At the r²SCAN level, Se on N's site in beta-Si3N4 [P63/m] (on the 2c site with 3 Si neighbours at a mean 1.73 Å) shows a distance between Se and its nearest neighbor Si in the +2 charge state of 2.24 Å, an off-center displacement of Se (charge state +2) of 0.01 Å, a distance between Se and its nearest neighbor Si in the +1 charge state of 2.17 Å, an off-center displacement of Se (charge state +1) of 0.02 Å, a distance between Se and its nearest neighbor Si in the -1 charge state of 2.15 Å and an off-center displacement of Se (charge state -1) of 0.31 Å.